Computed values

1. protolytic elimination of HCl from Nb(CH3)3Cl2 + HI to form Nb(CH3)3ClI in the gas phase: transition-state theory with Eckart tunneling on ωB97M-V//ωB97X-D3(BJ) (remark: this method missed its lab check on rates) log10 of the rate constant in cm³ molecule⁻¹ s⁻¹ (100 °C, high-pressure limit) -22.5, log10 of the rate constant in cm³ molecule⁻¹ s⁻¹ (200 °C, high-pressure limit) -20.6, log10 of the rate constant in cm³ molecule⁻¹ s⁻¹ (300 °C, high-pressure limit) -19.3, log10 of the rate constant in cm³ molecule⁻¹ s⁻¹ (400 °C, high-pressure limit) -18.3
2. the gas-phase reaction HfCp2Cl2 + cyclo[OSiH2OSiH2OSiH2] → Hf(OSiH2OSiH2OSiH2(cyclo[CHCHCHCHCH]))CpCl2, second reactant: a molecular model of a siloxane ring of three Si; surface modeled: silica: transition-state theory with Eckart tunneling on PBE0-D3(BJ)//ωB97X-D3(BJ) (remark: not checked against measurements; another of the model's groups binds in the highest saddle, which may lie too low) log10 of the rate constant in cm³ molecule⁻¹ s⁻¹ (100 °C, high-pressure limit) -36.5, log10 of the rate constant in cm³ molecule⁻¹ s⁻¹ (200 °C, high-pressure limit) -32.2, log10 of the rate constant in cm³ molecule⁻¹ s⁻¹ (300 °C, high-pressure limit) -29.4, log10 of the rate constant in cm³ molecule⁻¹ s⁻¹ (400 °C, high-pressure limit) -27.3
3. protolytic elimination of HCl from Sn(OH)3Cl + H2O to form Sn(OH)4 in the gas phase: transition-state theory with Eckart tunneling on PW6B95-D3(BJ)//ωB97X-D3(BJ) (remark: the same calculation in ωB97M-V missed its lab check on rates) log10 of the rate constant in cm³ molecule⁻¹ s⁻¹ (100 °C, high-pressure limit) -20.4, log10 of the rate constant in cm³ molecule⁻¹ s⁻¹ (200 °C, high-pressure limit) -19.1, log10 of the rate constant in cm³ molecule⁻¹ s⁻¹ (300 °C, high-pressure limit) -18.3, log10 of the rate constant in cm³ molecule⁻¹ s⁻¹ (400 °C, high-pressure limit) -17.6
4. the gas-phase protolysis GeCl3OCH3 + CH3OH → GeCl2(OCH3)2 + HCl: transition-state theory with Eckart tunneling on ωB97M-V//ωB97X-D3(BJ) (remark: this method missed its lab check on rates) log10 of the rate constant in cm³ molecule⁻¹ s⁻¹ (100 °C, high-pressure limit) -23.6, log10 of the rate constant in cm³ molecule⁻¹ s⁻¹ (200 °C, high-pressure limit) -21.8, log10 of the rate constant in cm³ molecule⁻¹ s⁻¹ (300 °C, high-pressure limit) -20.6, log10 of the rate constant in cm³ molecule⁻¹ s⁻¹ (400 °C, high-pressure limit) -19.7
5. MoCl4 + Al(C2H5)3 → Mo(C2H5)Cl3 + Al(C2H5)2Cl (gas-phase ligand exchange): transition-state theory with Eckart tunneling on PBE0-D3(BJ)//ωB97X-D3(BJ) (ωB97X-V for some structures) (remark: not checked against measurements; in ωB97M-V at 300 °C it's limited by collisions, so only an upper bound; a far lower saddle may exist; overstated, as the saddle lies below the reactants) log10 of the rate constant in cm³ molecule⁻¹ s⁻¹ (100 °C, high-pressure limit) -9.6, log10 of the rate constant in cm³ molecule⁻¹ s⁻¹ (200 °C, high-pressure limit) -9.5, log10 of the rate constant in cm³ molecule⁻¹ s⁻¹ (300 °C, high-pressure limit) -9.5, log10 of the rate constant in cm³ molecule⁻¹ s⁻¹ (400 °C, high-pressure limit) -9.5
6. protolytic elimination of HCl from MoOCl4 + CH3SH to form MoO(CH3S)Cl3 in the gas phase: transition-state theory with Eckart tunneling on ωB97M-V//ωB97X-D3(BJ) (remark: this method missed its lab check on rates) log10 of the rate constant in cm³ molecule⁻¹ s⁻¹ (100 °C, high-pressure limit) -17.1, log10 of the rate constant in cm³ molecule⁻¹ s⁻¹ (200 °C, high-pressure limit) -16.5, log10 of the rate constant in cm³ molecule⁻¹ s⁻¹ (300 °C, high-pressure limit) -16.1, log10 of the rate constant in cm³ molecule⁻¹ s⁻¹ (400 °C, high-pressure limit) -15.8
7. protolytic elimination of HCl from MoCl4 + CH3SH to form Mo(CH3S)Cl3 in the gas phase: transition-state theory with Eckart tunneling on PBE0-D3(BJ)//ωB97X-D3(BJ) (remark: the same calculation in ωB97M-V missed its lab check on rates) log10 of the rate constant in cm³ molecule⁻¹ s⁻¹ (100 °C, high-pressure limit) -15.2, log10 of the rate constant in cm³ molecule⁻¹ s⁻¹ (200 °C, high-pressure limit) -14.9, log10 of the rate constant in cm³ molecule⁻¹ s⁻¹ (300 °C, high-pressure limit) -14.6, log10 of the rate constant in cm³ molecule⁻¹ s⁻¹ (400 °C, high-pressure limit) -14.4
8. the gas-phase abstraction Ru(CH2CHCHCH2)(PhEt) + NH2 → Ru(cyclo[C(CH2CH2)CHCHCHCHCH])(CH2CHCHCH2) + NH3, PhEt: ethylbenzene: transition-state theory with Eckart tunneling on ωB97M-V//ωB97X-D3(BJ) (remark: not checked against measurements) log10 of the rate constant in cm³ molecule⁻¹ s⁻¹ (100 °C, high-pressure limit) -17.6, log10 of the rate constant in cm³ molecule⁻¹ s⁻¹ (200 °C, high-pressure limit) -17.0, log10 of the rate constant in cm³ molecule⁻¹ s⁻¹ (300 °C, high-pressure limit) -16.5, log10 of the rate constant in cm³ molecule⁻¹ s⁻¹ (400 °C, high-pressure limit) -16.0
9. protolytic elimination of HCl from HfCl4 + PH3 to form Hf(PH2)Cl3 in the gas phase: transition-state theory with Eckart tunneling on CCSD(T)//ωB97X-D3(BJ) (remark: the same calculation in ωB97M-V missed its lab check on rates; its basis overbinds saddles with such heavy atoms, so the barrier is probably too low) log10 of the rate constant in cm³ molecule⁻¹ s⁻¹ (100 °C, high-pressure limit) -34.1, log10 of the rate constant in cm³ molecule⁻¹ s⁻¹ (200 °C, high-pressure limit) -29.5, log10 of the rate constant in cm³ molecule⁻¹ s⁻¹ (300 °C, high-pressure limit) -26.5, log10 of the rate constant in cm³ molecule⁻¹ s⁻¹ (400 °C, high-pressure limit) -24.3
10. RuOF4 + SiCl4 → RuOClF3 + SiCl3F (gas-phase ligand exchange): transition-state theory with Eckart tunneling on PW6B95-D3(BJ)//ωB97X-D3(BJ) (remark: not checked against measurements) log10 of the rate constant in cm³ molecule⁻¹ s⁻¹ (100 °C, high-pressure limit) -22.8, log10 of the rate constant in cm³ molecule⁻¹ s⁻¹ (200 °C, high-pressure limit) -21.1, log10 of the rate constant in cm³ molecule⁻¹ s⁻¹ (300 °C, high-pressure limit) -20.0, log10 of the rate constant in cm³ molecule⁻¹ s⁻¹ (400 °C, high-pressure limit) -19.1
11. gas-phase reaction MoH2Cp2 + SiH(NH2)3 → MoH3Cp + Si(NH2)3(cyclo[CHCHCHCHCH]), second reactant: a molecular model of a hydride on nitride; surface modeled: silicon nitride: transition-state theory with Eckart tunneling on PW6B95-D3(BJ)//ωB97X-D3(BJ) (remark: not checked against measurements; another of the model's groups binds in the highest saddle, which may lie too low; needs a change of spin, so may be far slower) log10 of the rate constant in cm³ molecule⁻¹ s⁻¹ (100 °C, singlet path, high-pressure limit) -51.1, log10 of the rate constant in cm³ molecule⁻¹ s⁻¹ (200 °C, singlet path, high-pressure limit) -41.5, log10 of the rate constant in cm³ molecule⁻¹ s⁻¹ (300 °C, singlet path, high-pressure limit) -35.4, log10 of the rate constant in cm³ molecule⁻¹ s⁻¹ (400 °C, singlet path, high-pressure limit) -32.1
12. Nb((CH3)3CN)(N(CH3)2)3 + Si2H6 → Nb(SiH3NC(CH3)3)(N(CH3)2)3(SiH3) (addition, gas phase): transition-state theory with Eckart tunneling on ωB97M-V//ωB97X-D3(BJ) (remark: not checked against measurements; may be far slower at low pressure) log10 of the rate constant in cm³ molecule⁻¹ s⁻¹ (100 °C, high-pressure limit) -28.7, log10 of the rate constant in cm³ molecule⁻¹ s⁻¹ (200 °C, high-pressure limit) -26.0, log10 of the rate constant in cm³ molecule⁻¹ s⁻¹ (300 °C, high-pressure limit) -24.3, log10 of the rate constant in cm³ molecule⁻¹ s⁻¹ (400 °C, high-pressure limit) -23.0